DFT results

zinc-blende GeSn(110) surface, 4.3 Å film, hydrogen-capped / r2SCAN / ionization potential: 5.04 eV
Al3As4Ga3P2 [P1] / r2SCAN / hole effective mass (harmonic mean over directions): 0.235 m_0 / formation energy referenced to the Cm phases of GaAlAs2 and GaAlP2: 1.122 meV/atom
Ge3N4O2Si [P1], sulfur-for-nitrogen substitution (site 2 of 4), 1 in 12 / LDA / calculated widest band gap in the vicinity of the Fermi level: 2.081 eV / calculated occupied-unoccupied gap: 0.000 eV
MgCdSe2 [P63mc] / HSE06@PBE / calculated minimum direct band gap: 2.071 eV
CSi7 [P-43m], nitrogen-for-carbon substitution, 1 in 4 / PBE / unit-cell edge length a: 5.192 Å / doped-site bond distance d_avg, averaged over the 4 nearest neighbours: 2.029 Å / ΔV/V (per-atom volumes): -0.115 %
Bi2Sb2SeTe5, neutral vacant tellurium site (next to 2 Bi and 1 Sb) in a sheet, 20-atom cell, from the pure elements / PET-OMat-S (machine-learned potential) / formation energy E_f: 1.30 eV
GaInSe3 [R3m], ultrathin sheet, 1 layer / PBE+D3(BJ) (remark: doubtful) / E_vac − E_CBM: 5.66 eV
Cr5Te8 [C2/m], Mn substituting for Cr (7-fold site), 1 in 10 / LDA / spin polarisation near the Fermi level: 8.33 % / total magnetization of the cell: 16.95 μB / highest spin magnetic moment among all atomic sites: 2.786 μB
chalcopyrite CuGaSe2(110) surface, 6.0 Å film / HSE06+D3(BJ) / ionization potential: 6.04 eV
Cd5S3SeTe [R3m], (11-20) surface, 8.5 Å film / PBE / ionization potential: 5.53 eV
InP, (110) film, about 8 Å thick / HSE06@PBE / calculated electronic band gap: 1.83 eV
LaAl4 [I4/mmm] / PBE / unit-cell edge length a: 4.346 Å / lattice constant c: 11.27 Å / mass density: 3.849 g/cc / mean NN distance: 2.758 Å / minimum atomic pair distance r_min: 2.570 Å; vs experimental value: a = 4.48 Å (D1_3), density 4.08 g/cm³ (tetragonal, X-ray density)
IrLaSi3(100) surface [I4mm], 4.3 Å film / PBEsol+SOC / work function: 4.16 eV
S3TeW2 [P3m1], neutral vacant tungsten site (next to 3 S and 3 Te), 24-atom cell / PBE+D3(BJ) / average outward displacement of the defect's nearest neighbors: -0.047 Å / max. displacement of host atoms: 0.260 Å
AsB12P [R3m] / PBEsol+D3(BJ) / polycrystalline transverse sound velocity: 7.588 km s⁻¹ / θ_D from elastic constants: 1204 K
anatase HfO2(100) surface, 8.0 Å film / PBE / γ_surf: 0.98 J m-2